Compound; Symmetry; Case; Functional; Remark; Result
La5V2O12; C2; -; r2SCAN+U; the magnetic order is undecided; net moment 0.1 μB/atom
AgMg₂InS₄; Pmn2₁; temperature: 300; r2SCAN meta-GGA; -; "lattice thermal conductivity in its best direction at 300 K by the Boltzmann equation in r2SCAN 2.96 W/(m K); mean lattice thermal conductivity with one isotope of each element at 300 K by the Boltzmann equation in r2SCAN 2.49 W/(m K); share of the heat-carrying phonons' scattering that is by four-phonon collisions at 300 K by the Boltzmann equation in r2SCAN 21.1 %; free path beyond which half of the heat is carried at 300 K by the Boltzmann equation in r2SCAN 78.7 nm; lattice thermal conductivity along a at 300 K by the Boltzmann equation in r2SCAN 2.96 W/(m K); lattice thermal conductivity along b at 300 K by the Boltzmann equation in r2SCAN 2.01 W/(m K)"
Fe5Co; P4/mmm; (116) surface; r2SCAN meta-GGA; -; work function 4.1 eV
Mg₂ZrO₄; C2/m; -; r2SCAN meta-GGA; -; energy of formation -3.2 eV/atom
2H delafossite AuAlO₂; -; -; HSE06 hybrid DFT; -; theoretical band gap 1.8 eV
Hf₃IrN; Cmcm; -; r2SCAN meta-GGA; -; volume 16 Å³/atom
Cs3Bi4; Immm; -; r2SCAN, intrinsic part, bands filled at 300 K; -; "spin Hall conductivity in r2SCAN with the spin along its own flow 97 ħ/e S/cm; spin Hall conductivity in r2SCAN 171 ħ/e S/cm"
CrB-type ZrAl; -; -; r2SCAN+rVV10, for the best-conducting or the mean polarisation; above a zero of ε1 at 2.81 eV that is too damped to count; energy of the lowest plasmon for the best-conducting or the mean polarisation 16.29 eV
PdAsSe; P2₁3; -; r2SCAN meta-GGA; -; energy of formation -0.4 eV/atom
Ho₂SnI₂; R3̄m; -; HSE06 hybrid DFT; 4f levels left out; theoretical band gap 0.3 eV
Au2SiO3; Cmcm; -; r2SCAN meta-GGA; -; "lattice thermal conductivity along a at 300 K by the Boltzmann equation in r2SCAN 2.02 W/(m K); lattice thermal conductivity along b at 300 K by the Boltzmann equation in r2SCAN 1.76 W/(m K); lattice thermal conductivity along c at 300 K by the Boltzmann equation in r2SCAN 4.84 W/(m K); free path beyond which half of the heat is carried at 300 K by the Boltzmann equation in r2SCAN 3.9 nm; mean lattice thermal conductivity with one isotope of each element at 300 K by the Boltzmann equation in r2SCAN 2.88 W/(m K); share of the heat-carrying phonons' scattering that is by four-phonon collisions at 300 K by the Boltzmann equation in r2SCAN 22.4 %"
BaPd2InSn; P4/nmm; temperature: 300; PET-MAD, anharmonic (SCPH), static frequency at 300 K, on a structure that the potential relaxed and DFT didn't; -; static frequency of the lowest optical mode at Γ at 300 K by SCPH in a learned potential 25 cm⁻¹
KPb₄S₅; I4/m; -; G₀W₀@r2SCAN; -; "narrowing of the bands at the Fermi level by G0W0 from r2SCAN -2 %; occupied bandwidth by G0W0 from r2SCAN 4.56 eV; quasiparticle weight Z at the Fermi level by G0W0 from r2SCAN 0.669"
Mg₂Ir₂Ge; Immm; -; DFT (PBEsol); -; "density 9.92 g/cm³; energy above competing phases 19 meV/atom; states at Fermi level 0.41 per eV per atom"
Mg₅O₂(AsO₄)₂; P1̄; -; r2SCAN+U; -; bulk modulus 63 GPa
Nb2PdSe6; C2/m; -; r2SCAN+rVV10; -; "shear modulus 22 GPa; Young's modulus 56 GPa"
YPtIn; P-62m; -; r2SCAN meta-GGA; -; "density 10.18 g/cm³; energy above competing phases -72 meV/atom; cohesive energy 5.19 eV/atom; states at Fermi level 0.81 per eV per atom"
ilmenite-type MgMnO₃; -; -; Boltzmann equation in r2SCAN+U; -; "share of the lattice thermal conductivity that is tunnelling between modes at 300 K by the Boltzmann equation in r2SCAN+U 1.37 %; mean width of the phonons, as a share of their frequency, at 300 K by the Boltzmann equation in r2SCAN+U 0.78 %"
ordered In₀.₅Al₀.₅P; P4̄m2; -; ensemble Monte Carlo (on r2SCAN's valleys corrected by HSE06); -; drift velocity of electrons at 100 kV/cm and 600 K 0.77 10⁷ cm/s
ScSbO₃; R3m; -; r2SCAN meta-GGA; -; energy of formation -2.6 eV/atom
AgGa₂AsSe₂; I4̄m2; -; Boltzmann equation in r2SCAN+rVV10; -; "share of the lattice thermal conductivity that is tunnelling between modes at 300 K by the Boltzmann equation in r2SCAN 6.42 %; ratio of the lattice thermal conductivity in r2SCAN with dispersion forces at 300 K in the best direction to that in the worst 2.91; lattice thermal conductivity in r2SCAN with dispersion forces at 300 K in the worst direction 0.77 W/(m K); mean width of the phonons, as a share of their frequency, in r2SCAN with dispersion forces at 300 K 3.9 %; mean lattice thermal conductivity at 300 K by the Boltzmann equation in r2SCAN 1.75 W/(m K)"
NiPtGe₂; P2₁/m; -; r2SCAN meta-GGA; -; energy of formation -0.4 eV/atom
Ti₄NbN₄; I4/m; -; r2SCAN meta-GGA; -; "density 5.89 g/cm³; energy above competing phases 31 meV/atom; cohesive energy 6.63 eV/atom; states at Fermi level 0.43 per eV per atom"
Th₃Bi₂As; P3̄m1; -; r2SCAN+rVV10; -; energy of formation -1.0 eV/atom
La₂Cu₂O₅; Pbam; -; r2SCAN, with a whole hole; -; "cross-section at the first peak of the O K edge with a whole hole 0.327 Mb; first peak of the O K edge with a whole hole 529.7 eV; first inflection of the O K edge with a whole hole 529.0 eV; tallest peak of the O K edge with a whole hole 535.4 eV"
Sc₃Ni₃Zn; Cmcm; (001) facet, NSP calculation; r2SCAN meta-GGA; -; work function 4.0 eV
SnV₄O₁₂; C2; -; r2SCAN, of the electrons alone, at long wavelengths; -; "birefringence 0.226; refractive index 1.945"
Zr₂WSi₂; P4/mbm; -; r2SCAN meta-GGA; -; volume 17 Å³/atom
BaNi₈P₄; I4/m; -; anisotropic Eliashberg theory in r2SCAN; -; superconducting temperature by anisotropic Eliashberg theory in r2SCAN, with any correction for spin-orbit coupling 0.3 K
HfNb₂C₃; P3̄m1; -; anisotropic Eliashberg theory in PBEsol; -; superconducting temperature by anisotropic Eliashberg theory 4.3 K
SrAu₃Al₄; P4/mmm; -; r2SCAN meta-GGA; -; volume 20 Å³/atom
CaGd₂Te₄; C2/m; -; HSE06 hybrid DFT; -; theoretical band gap 1.7 eV